Calculated properties

| compound | system | theory | remark | result |
|---|---|---|---|---|
| antiparallel bilayer ZnI2 (CdI2 structure) in AbC AcB stacking | registry given bottom first, anions in caps | LDA | not checked against measurements | valence band maximum relative to the vacuum above -6.023 eV; conduction band minimum relative to the vacuum above -4.323 eV |
| initially bare amorphous InGaZnO4, with O replaced by 2 Br at 3.4 per nm² | recoil ejection of InBr from the surface, outward normal recoil direction for the entire InBr unit, held by 3 In-O and 2 In-Br bonds to the surface, In 1.86 Å below the uppermost atom, 1.16 nm² slab at 0 K | r2SCAN molecular dynamics | not checked against measurements; a learned potential made the glass | outward kinetic energy left to the InBr2 once it has escaped (estimated after a recoil of 8.879 eV) 0.31 eV; outward kinetic energy left to the InBr2 once it has escaped (estimated after a recoil of 9.52 eV) 1.22 eV |